Relaxed structures from a DFT study of these cases:
- a layer of atomic F on the Si-terminated NiSi2(111) surface; 9.8 F atoms/nm²
- subsurface interstitial F under the Si-terminated NiSi2(111) surface
- inward diffusion of F at the Si-terminated NiSi2(111) surface
- outward diffusion of F at the Si-terminated NiSi2(111) surface
- the transition state for diffusion of F into the Si-terminated NiSi2(111) surface

They can include metastable forms, forms that only their symmetry keeps from distorting, and reference structures, such as a clean host or a free molecule. Many lattices were held, and may come from another functional. Learned potentials proposed many of the starting structures, and made any amorphous part.

A slab (5 F, 16 Ni and 32 Si atoms), relaxed in rev-vdW-DF2 with the first 16 atoms held:
53
Lattice="7.6835 0 0 -3.8417 6.6541 0 0 0 24.5" pbc="T T F"
Si 0 2.218 5.5
Si 3.842 2.218 5.5
Si -1.921 5.545 5.5
Si 1.921 5.545 5.5
Ni 1.921 1.109 6.284
Ni 5.763 1.109 6.284
Ni 0 4.436 6.284
Ni 3.842 4.436 6.284
Si 0 0 7.068
Si 3.842 0 7.068
Si -1.921 3.327 7.068
Si 1.921 3.327 7.068
Si 1.921 1.109 8.637
Si 5.763 1.109 8.637
Si 0 4.436 8.637
Si 3.842 4.436 8.637
Ni -1.921 3.335 9.427
Ni 1.921 3.326 9.406
Ni -3.834 6.65 9.414
Ni -0.008 6.65 9.414
Si 0.003 2.216 10.215
Si 3.839 2.216 10.215
Si 1.921 5.545 10.197
Si -1.921 5.548 10.253
Si 0.009 0.006 11.801
Si 3.832 0.006 11.801
Si -1.921 3.346 11.815
Si 1.921 3.333 11.787
Ni 0 2.227 12.534
Ni 3.841 2.227 12.535
Ni 1.92 5.564 12.495
Ni -1.921 5.568 12.617
Si 5.762 1.127 13.333
Si 1.92 1.139 13.384
Si 0.011 4.438 13.389
Si 3.829 4.438 13.389
Si 1.919 5.556 14.886
Si 0.023 2.199 14.994
Si 3.818 2.199 14.994
Si -1.922 5.461 15.112
Ni 1.921 1.006 15.633
Ni 5.762 1.097 15.582
Ni 0.071 4.392 15.673
Ni 3.768 4.392 15.672
Si 5.761 3.276 16.535
Si 0.057 6.592 16.475
Si 3.783 6.592 16.474
Si 1.92 3.874 17.046
F 1.92 2.293 17.562
F 0.101 0.1 18.076
F 3.743 0.103 18.077
F 5.757 3.285 18.155
F 1.921 4.641 18.467

A slab (5 F, 16 Ni and 32 Si atoms), relaxed in rev-vdW-DF2 with the first 16 atoms held:
53
Lattice="7.6835 0 0 -3.8417 6.6541 0 0 0 24.5" pbc="T T F"
Si 0 2.218 5.5
Si 3.842 2.218 5.5
Si -1.921 5.545 5.5
Si 1.921 5.545 5.5
Ni 1.921 1.109 6.284
Ni 5.763 1.109 6.284
Ni 0 4.436 6.284
Ni 3.842 4.436 6.284
Si 0 0 7.068
Si 3.842 0 7.068
Si -1.921 3.327 7.068
Si 1.921 3.327 7.068
Si 1.921 1.109 8.637
Si 5.763 1.109 8.637
Si 0 4.436 8.637
Si 3.842 4.436 8.637
Ni 3.829 0.008 9.432
Ni 1.913 3.326 9.415
Ni 5.758 3.324 9.409
Ni -3.832 6.653 9.426
Si -0.006 2.22 10.23
Si 3.836 2.236 10.245
Si 1.916 5.553 10.214
Si -1.916 5.529 10.252
Si 3.835 0.035 11.801
Si -1.884 3.325 11.781
Si 1.923 3.361 11.783
Si -3.806 6.63 11.788
Ni 1.928 5.597 12.521
Ni 0.034 2.208 12.564
Ni 3.854 2.307 12.594
Ni -1.878 5.505 12.614
Si 1.915 1.075 13.334
Si 5.811 1.141 13.359
Si 0.072 4.407 13.425
Si 3.839 4.506 13.495
Si 3.776 1.907 14.818
Si 1.899 5.633 14.886
Si -1.879 5.317 15.025
Si -0.002 2.162 15.064
Ni 1.795 0.78 15.589
Ni 5.656 1.159 15.681
Ni 0.149 4.374 15.744
F 2.857 2.797 15.943
Ni 3.755 4.724 15.881
Si -0.053 6.566 16.426
Si -1.837 3.314 16.563
Si 7.545 0.158 16.717
Si 1.761 4.476 17.501
F -1.789 3.395 18.186
F 0.008 0.571 18.278
F 1.988 3.11 18.333
F 1.553 5.549 18.701

A slab (5 F, 16 Ni and 32 Si atoms), relaxed in rev-vdW-DF2 with the first 16 atoms held:
53
Lattice="7.6835 0 0 -3.8417 6.6541 0 0 0 24.5" pbc="T T F"
Si 0 2.218 5.5
Si 3.842 2.218 5.5
Si -1.921 5.545 5.5
Si 1.921 5.545 5.5
Ni 1.921 1.109 6.284
Ni 5.763 1.109 6.284
Ni 0 4.436 6.284
Ni 3.842 4.436 6.284
Si 0 0 7.068
Si 3.842 0 7.068
Si -1.921 3.327 7.068
Si 1.921 3.327 7.068
Si 1.921 1.109 8.637
Si 5.763 1.109 8.637
Si 0 4.436 8.637
Si 3.842 4.436 8.637
Ni 3.852 0.01 9.404
Ni 7.673 0.004 9.445
Ni 1.929 3.324 9.442
Ni 5.769 3.305 9.382
Si -1.91 5.533 10.156
Si 0 2.234 10.261
Si 3.87 2.214 10.251
Si 1.896 5.547 10.263
Si -1.911 3.384 11.745
Si 3.765 0.034 11.791
Si 7.536 0.082 11.831
Si 1.95 3.331 11.804
Ni -2.117 5.663 12.369
Ni -0.01 2.288 12.625
Ni 3.876 2.281 12.568
Ni 1.787 5.57 12.603
Si 1.934 1.142 13.368
Si 5.756 1.165 13.414
Si 3.779 4.501 13.417
Si 0.405 4.206 13.756
F -1.23 4.871 14.055
Si 3.934 2.255 15.014
Si 2.065 5.634 15.026
Si 0.268 2.217 15.258
Ni 2.143 0.957 15.641
Ni 5.938 1.18 15.692
Ni 3.918 4.467 15.806
Si -1.679 5.428 15.906
Ni 0.435 4.376 16.123
Si 4.157 0.035 16.605
Si 0.096 0.058 16.588
Si -1.836 3.191 16.726
Si 2.296 3.899 17.422
F 2.472 2.397 18.045
F 0.224 0.319 18.185
F 5.785 3.177 18.347
F 2.363 4.795 18.771

A slab (5 F, 16 Ni and 32 Si atoms), relaxed in rev-vdW-DF2 with the first 16 atoms held:
53
Lattice="7.6835 0 0 -3.8417 6.6541 0 0 0 24.5" pbc="T T F"
Si 0 2.218 5.5
Si 3.842 2.218 5.5
Si -1.921 5.545 5.5
Si 1.921 5.545 5.5
Ni 1.921 1.109 6.284
Ni 5.763 1.109 6.284
Ni 0 4.436 6.284
Ni 3.842 4.436 6.284
Si 0 0 7.068
Si 3.842 0 7.068
Si -1.921 3.327 7.068
Si 1.921 3.327 7.068
Si 1.921 1.109 8.637
Si 5.763 1.109 8.637
Si 0 4.436 8.637
Si 3.842 4.436 8.637
Ni 7.672 0.011 9.391
Ni -1.921 3.34 9.395
Ni 1.928 3.313 9.432
Ni -0.007 6.632 9.479
Si -0.023 2.26 10.211
Si 3.869 2.245 10.25
Si -1.972 5.545 10.331
Si 1.988 5.492 10.27
Si 4.227 0.104 11.712
Si -0.025 0.183 11.707
Si 1.967 3.271 11.808
Si 5.653 3.348 11.834
Ni -0.087 2.315 12.53
Ni 3.81 2.077 12.629
Ni 2.263 5.46 12.625
Ni -2.449 5.491 12.67
F -0.332 5.58 12.931
Si 1.772 1.085 13.361
Si 5.832 1.053 13.495
Si 0.431 4.108 13.688
Si 3.826 4.137 13.714
Si 3.744 1.991 15.136
Si 1.963 5.424 15.077
Si 0.021 2.009 15.243
Si -2.045 5.168 15.221
Ni 1.884 0.728 15.588
Ni 5.743 0.946 15.772
Ni 0.014 4.238 15.846
Ni 3.685 4.159 15.984
Si -0.019 6.459 16.534
Si 3.83 6.428 16.648
Si 5.681 3.088 16.75
Si 1.853 3.762 17.356
F 1.738 2.305 18.07
F -3.705 6.57 18.252
F 5.86 3.104 18.363
F 1.719 4.758 18.632

A slab (5 F, 16 Ni and 32 Si atoms), relaxed in rev-vdW-DF2 with the first 16 atoms held:
53
Lattice="7.6835 0 0 -3.8417 6.6541 0 0 0 24.5" pbc="T T F"
Si 0 2.218 5.5
Si 3.842 2.218 5.5
Si -1.921 5.545 5.5
Si 1.921 5.545 5.5
Ni 1.921 1.109 6.284
Ni 5.763 1.109 6.284
Ni 0 4.436 6.284
Ni 3.842 4.436 6.284
Si 0 0 7.068
Si 3.842 0 7.068
Si -1.921 3.327 7.068
Si 1.921 3.327 7.068
Si 1.921 1.109 8.637
Si 5.763 1.109 8.637
Si 0 4.436 8.637
Si 3.842 4.436 8.637
Ni 5.756 3.248 9.324
Ni 0.012 0.009 9.521
Ni 3.836 0.043 9.493
Ni 1.91 3.365 9.459
Si -1.912 5.551 9.84
Si 0.05 2.238 10.3
Si 3.802 2.279 10.288
Si 1.905 5.614 10.333
F -1.637 4.793 11.46
Si 5.812 3.013 11.691
Si 1.917 3.515 11.88
Si 0.063 0.138 12.005
Si 3.844 0.255 12.007
Ni 0.014 2.409 12.719
Ni 3.9 2.528 12.67
Ni 1.9 5.721 12.671
Ni -1.864 5.981 13.191
Si 5.793 1.249 13.554
Si 1.993 1.509 13.555
Si 3.91 4.669 13.624
Si 0.035 4.594 13.703
Si 1.984 5.655 15.057
Si 0.126 2.342 15.243
Si 3.903 2.383 15.152
Si -1.818 5.558 15.443
Ni 2.043 1.129 15.77
Ni 5.845 1.232 15.8
Ni 3.838 4.554 15.939
Ni 0.19 4.5 16.007
Si 4.001 0.1 16.633
Si 0.057 0.131 16.681
Si -1.858 3.392 16.758
Si 2.05 4.088 17.398
F 2.138 2.572 18.015
F 0.21 0.379 18.275
F -1.877 3.396 18.38
F 2.026 4.977 18.753

A slab (5 F, 16 Ni and 32 Si atoms), relaxed in rev-vdW-DF2 with the first 16 atoms held:
53
Lattice="7.6835 0 0 -3.8417 6.6541 0 0 0 24.5" pbc="T T F"
Si 0 2.218 5.5
Si 3.842 2.218 5.5
Si -1.921 5.545 5.5
Si 1.921 5.545 5.5
Ni 1.921 1.109 6.284
Ni 5.763 1.109 6.284
Ni 0 4.436 6.284
Ni 3.842 4.436 6.284
Si 0 0 7.068
Si 3.842 0 7.068
Si -1.921 3.327 7.068
Si 1.921 3.327 7.068
Si 1.921 1.109 8.637
Si 5.763 1.109 8.637
Si 0 4.436 8.637
Si 3.842 4.436 8.637
Ni 7.575 0.062 9.273
Ni 1.923 3.331 9.445
Ni 3.82 0.003 9.464
Ni -1.92 3.341 9.457
Si 0.024 2.19 10.288
Si 3.878 2.211 10.289
Si 1.938 5.551 10.287
Si -1.359 5.225 10.604
F -2.947 6.063 10.889
Si 2.064 3.265 11.865
Si -1.719 3.199 11.958
Si 0.204 6.614 11.957
Si -3.594 6.518 12.542
Ni 4.017 2.179 12.648
Ni 0.207 2.095 12.697
Ni 2.102 5.477 12.678
Ni -1.537 5.357 13.028
Si 2.201 1.045 13.562
Si 5.906 1.067 13.575
Si 4.072 4.29 13.622
Si 0.343 4.233 13.717
Si 2.177 5.428 15.121
Si 4.082 2.079 15.213
Si 0.337 2.065 15.295
Si -1.58 5.261 15.374
Ni 2.239 0.826 15.797
Ni 6.047 0.982 15.835
Ni 4.05 4.276 15.901
Ni 0.413 4.22 16.034
Si -3.572 6.48 16.681
Si 0.349 6.454 16.683
Si -1.656 3.139 16.782
Si 2.279 3.765 17.391
F 2.369 2.249 18.015
F 0.422 0.017 18.282
F -1.69 3.187 18.404
F 2.28 4.65 18.749

A slab (5 F, 16 Ni and 32 Si atoms), relaxed in rev-vdW-DF2 with the first 16 atoms held:
53
Lattice="7.6835 0 0 -3.8417 6.6541 0 0 0 24.5" pbc="T T F"
Si 0 2.218 5.5
Si 3.842 2.218 5.5
Si -1.921 5.545 5.5
Si 1.921 5.545 5.5
Ni 1.921 1.109 6.284
Ni 5.763 1.109 6.284
Ni 0 4.436 6.284
Ni 3.842 4.436 6.284
Si 0 0 7.068
Si 3.842 0 7.068
Si -1.921 3.327 7.068
Si 1.921 3.327 7.068
Si 1.921 1.109 8.637
Si 5.763 1.109 8.637
Si 0 4.436 8.637
Si 3.842 4.436 8.637
Ni 3.828 0.009 9.435
Ni 1.914 3.326 9.413
Ni 5.759 3.324 9.409
Ni -3.832 6.653 9.424
Si -0.004 2.219 10.228
Si 3.836 2.237 10.245
Si 1.917 5.552 10.212
Si -1.918 5.529 10.255
Si 3.832 0.035 11.806
Si -1.884 3.326 11.781
Si 1.923 3.36 11.781
Si -3.808 6.631 11.788
Ni 1.925 5.594 12.518
Ni 0.033 2.209 12.562
Ni 3.855 2.307 12.596
Ni -1.885 5.506 12.62
Si 1.921 1.081 13.337
Si 5.812 1.138 13.355
Si 0.067 4.408 13.422
Si 3.835 4.503 13.501
Si 3.792 1.93 14.828
Si 1.903 5.628 14.878
Si -1.883 5.317 15.033
Si 0.014 2.159 15.055
Ni 1.813 0.785 15.587
Ni 5.671 1.155 15.676
Ni 0.156 4.371 15.74
Ni 3.746 4.718 15.882
F 2.883 2.765 16.009
Si -0.038 6.561 16.414
Si -1.816 3.306 16.554
Si 7.562 0.155 16.711
Si 1.766 4.49 17.505
F -1.8 3.377 18.178
F 0.017 0.561 18.275
F 1.964 3.134 18.36
F 1.565 5.579 18.694

A slab (5 F, 16 Ni and 32 Si atoms), relaxed in rev-vdW-DF2 with the first 16 atoms held:
53
Lattice="7.6835 0 0 -3.8417 6.6541 0 0 0 24.5" pbc="T T F"
Si 0 2.218 5.5
Si 3.842 2.218 5.5
Si -1.921 5.545 5.5
Si 1.921 5.545 5.5
Ni 1.921 1.109 6.284
Ni 5.763 1.109 6.284
Ni 0 4.436 6.284
Ni 3.842 4.436 6.284
Si 0 0 7.068
Si 3.842 0 7.068
Si -1.921 3.327 7.068
Si 1.921 3.327 7.068
Si 1.921 1.109 8.637
Si 5.763 1.109 8.637
Si 0 4.436 8.637
Si 3.842 4.436 8.637
Ni 0.007 0.001 9.435
Ni -1.913 3.335 9.41
Ni 1.913 3.328 9.419
Ni -0.009 6.646 9.415
Si -0.003 2.221 10.227
Si 3.847 2.219 10.192
Si -1.921 5.54 10.25
Si 1.916 5.549 10.22
Si -0.002 0.002 11.809
Si -1.903 3.33 11.785
Si 1.914 3.336 11.787
Si -0.018 6.652 11.789
Ni 3.861 2.226 12.494
Ni 1.901 5.561 12.544
Ni -0.001 2.217 12.569
Ni -1.934 5.526 12.624
Si 1.939 1.132 13.314
Si 5.757 1.122 13.35
Si 3.804 4.423 13.335
Si 0.013 4.429 13.415
Si 3.831 2.253 14.903
Si 1.921 5.612 14.947
Si 0.085 2.277 15.045
Si -1.876 5.518 15.049
Ni 1.967 1.066 15.556
Ni 5.79 1.187 15.6
Ni 3.844 4.476 15.574
Ni 0.074 4.471 15.737
Si 0.024 0.073 16.368
Si 3.882 0.099 16.446
Si -1.892 3.349 16.425
F 2.697 3.866 17.577
Si 1.056 3.986 17.705
F 5.58 3.489 18.029
F 3.844 6.532 17.975
F 0.677 2.565 18.367
F 0.876 5.051 18.901

A slab (5 F, 16 Ni and 32 Si atoms), relaxed in rev-vdW-DF2 with the first 16 atoms held:
53
Lattice="7.6835 0 0 -3.8417 6.6541 0 0 0 24.5" pbc="T T F"
Si 0 2.218 5.5
Si 3.842 2.218 5.5
Si -1.921 5.545 5.5
Si 1.921 5.545 5.5
Ni 1.921 1.109 6.284
Ni 5.763 1.109 6.284
Ni 0 4.436 6.284
Ni 3.842 4.436 6.284
Si 0 0 7.068
Si 3.842 0 7.068
Si -1.921 3.327 7.068
Si 1.921 3.327 7.068
Si 1.921 1.109 8.637
Si 5.763 1.109 8.637
Si 0 4.436 8.637
Si 3.842 4.436 8.637
Ni 3.836 0.04 9.399
Ni 1.954 3.306 9.404
Ni 5.727 3.308 9.407
Ni -3.836 6.65 9.408
Si 0.002 2.193 10.25
Si 1.936 5.559 10.238
Si 3.841 2.218 10.264
Si -1.93 5.552 10.274
F -0.012 4.444 10.959
Si 0.016 0.004 11.813
Si 3.838 0.035 11.834
Si 1.937 3.33 11.833
Si 5.757 3.334 11.84
Ni 0.007 2.182 12.623
Ni 3.849 2.244 12.602
Ni 1.952 5.595 12.584
Ni -1.939 5.576 12.671
Si 1.938 1.136 13.447
Si 5.762 1.14 13.425
Si 0.02 4.426 13.46
Si 3.835 4.447 13.455
Si 1.922 5.58 14.94
Si 3.824 2.225 15.03
Si 0.048 2.194 15.078
Si -1.918 5.469 15.105
Ni 1.957 1.001 15.708
Ni 5.768 1.122 15.697
Ni 3.778 4.419 15.746
Ni 0.076 4.392 15.753
Si 0.077 6.593 16.488
Si 3.822 6.617 16.533
Si 5.755 3.311 16.59
Si 1.948 3.901 17.133
F 1.973 2.349 17.711
F 0.115 0.125 18.141
F 5.768 3.312 18.214
F 1.897 4.722 18.53

A slab (5 F, 16 Ni and 32 Si atoms), relaxed in rev-vdW-DF2 with the first 16 atoms held:
53
Lattice="7.6835 0 0 -3.8417 6.6541 0 0 0 24.5" pbc="T T F"
Si 0 2.218 5.5
Si 3.842 2.218 5.5
Si -1.921 5.545 5.5
Si 1.921 5.545 5.5
Ni 1.921 1.109 6.284
Ni 5.763 1.109 6.284
Ni 0 4.436 6.284
Ni 3.842 4.436 6.284
Si 0 0 7.068
Si 3.842 0 7.068
Si -1.921 3.327 7.068
Si 1.921 3.327 7.068
Si 1.921 1.109 8.637
Si 5.763 1.109 8.637
Si 0 4.436 8.637
Si 3.842 4.436 8.637
Ni 3.837 0.001 9.408
Ni 7.665 0.005 9.386
Ni 1.935 3.325 9.429
Ni -1.907 3.353 9.482
Si 3.828 2.191 10.249
Si 1.878 5.541 10.217
Si 0.088 2.175 10.265
Si -1.947 5.609 10.332
Si 5.883 2.911 11.689
Si 3.683 6.567 11.702
Si 3.762 0.113 11.848
Si 1.99 3.322 11.796
Ni 1.785 5.581 12.538
Ni 0.254 1.946 12.646
Ni 3.946 2.376 12.639
Ni -2.134 6.073 12.721
F -1.141 4.162 12.834
Si 5.835 1.113 13.443
Si 3.837 4.601 13.453
Si 0.486 4.146 13.634
Si 2.184 1.306 13.713
Si 2.065 5.69 14.984
Si 4.008 2.388 15.097
Si 0.202 2.253 15.207
Si -1.778 5.714 15.17
Ni 5.919 1.223 15.718
Ni 0.2 4.52 15.793
Ni 3.94 4.578 15.783
Ni 2.145 1.202 15.956
Si 0.131 0.078 16.638
Si 4.084 0.053 16.568
Si -1.787 3.459 16.595
Si 2.113 4.06 17.17
F 2.15 2.502 17.775
F 0.24 0.247 18.247
F -1.808 3.397 18.22
F 2.018 4.871 18.571

A slab (5 F, 16 Ni and 32 Si atoms), relaxed in rev-vdW-DF2 with the first 16 atoms held:
53
Lattice="7.6835 0 0 -3.8417 6.6541 0 0 0 24.5" pbc="T T F"
Si 0 2.218 5.5
Si 3.842 2.218 5.5
Si -1.921 5.545 5.5
Si 1.921 5.545 5.5
Ni 1.921 1.109 6.284
Ni 5.763 1.109 6.284
Ni 0 4.436 6.284
Ni 3.842 4.436 6.284
Si 0 0 7.068
Si 3.842 0 7.068
Si -1.921 3.327 7.068
Si 1.921 3.327 7.068
Si 1.921 1.109 8.637
Si 5.763 1.109 8.637
Si 0 4.436 8.637
Si 3.842 4.436 8.637
Ni 7.634 0.009 9.37
Ni 1.937 3.332 9.445
Ni 5.743 3.31 9.366
Ni 3.827 0.024 9.482
Si -1.977 5.594 10.092
Si 0.141 2.112 10.269
Si 3.881 2.243 10.274
Si 1.946 5.557 10.301
F -0.717 4.453 11.52
Si -1.585 2.952 11.694
Si 2.144 3.363 11.865
Si -3.408 6.522 11.923
Si 4.148 0.16 11.957
Ni 4.172 2.411 12.628
Ni 2.215 5.578 12.633
Ni 0.35 2.097 12.715
Ni -1.475 5.748 13.121
Si 6.077 1.112 13.52
Si 2.335 1.279 13.552
Si 4.244 4.529 13.561
Si 0.432 4.367 13.736
Si 2.341 5.504 15.036
Si 4.238 2.224 15.099
Si 0.477 2.14 15.23
Si -1.435 5.381 15.382
Ni 2.405 0.948 15.781
Ni 6.173 1.071 15.776
Ni 4.208 4.392 15.886
Ni 0.571 4.3 16.016
Si 0.52 6.547 16.624
Si -3.438 6.607 16.638
Si -1.508 3.223 16.738
Si 2.44 3.882 17.375
F 2.561 2.351 17.962
F 0.527 0.205 18.234
F -1.557 3.238 18.361
F 2.454 4.739 18.75
